AgCu$_2$TeS$_3$Cl [Cm] was studied in PBE+D3(BJ), where its volume equals 20.9 Å³ per atom.
NbTiGe$_2$ (010) [Cmmm] (thickness t = 9.4 Å) was studied in DFT-r2SCAN, where its density of states within about 0.2 eV of the Fermi level equals 0.614 states/eV per atom.
Within DFT-PBE, MoW (001) [Imma] (thickness t = 4.4 Å) is found to have a work function of 4.47 eV.
Within SevenNet-0 (machine-learned potential), Ag$_2$La (110) [Imma] (thickness t = 8.0 Å) is found to have a surface energy of 0.80 J/m².
Nb$_3$CN$_2$ [P$\bar{6}$m2] was studied in SevenNet-l3i5 (machine-learned potential), where its volume equals 11.4 Å³ per atom.
Within DFT-PBEsol, a (110) film of CoSi2 (about 8 Å thick, with Ti for the outermost Si) is found to have a density of states within about 0.2 eV of the Fermi level of 0.753 states/eV per atom.
Within DFT (LDA), Hg$_3$PbCd$_2$S$_3$Se$_3$ [P31m] is found to have a formation energy of -0.38 eV per atom.
TaScC$_2$ (11$\bar{2}$0) [R$\bar{3}$m] (thickness t = 6.3 Å) was studied in DFT-PBEsol, where its mean distance to the nearest neighbour equals 2.093 Å, its distance between the film's outermost nuclei equals 4.703 Å and its shortest distance between two atoms equals 2.029 Å.
Ta2B [Pbcn] was studied in DFT-PBEsol, where its lattice constant a equals 5.101 Å, its lattice constant b equals 6.082 Å, its lattice constant c equals 5.625 Å, its density equals 14.19 g/cm³, its mean distance to the nearest neighbour equals 2.214 Å and its shortest distance between two atoms equals 2.214 Å. Experimentally, Ta2B (I4/mcm) has a density of 15.24 g/cm³ (X-ray density).
A Zr$_{Ti}$ center in Ti$_2$CN [R$\bar{3}$m] (1 out of 14) was studied in DFT-PBE, where its substitution energy equals 0.44 eV.
antifluorite K$_2$Se (111) [Fm$\bar{3}$m] (thickness t = 12.9 Å) was studied in HSE06@PBE, where its calculated band gap equals 2.94 eV.
Within DFT-PBE, Pb$_2$SSe (11$\bar{2}$0) [R$\bar{3}$m] (thickness t = 4.3 Å) is found to have an ionization energy of 4.82 eV.